First-principles data

According to LAK, Sc2Ni2Sn [P4/mbm] has a calculated electronic band gap of 0.00 eV.

At the MACE-MPA-0 (machine-learned potential) level, LaYLu2O6 [R32, No. 155] shows a lowest q = 0 optical phonon frequency ν_opt (minus sign if imaginary) of -171.4 cm^-1.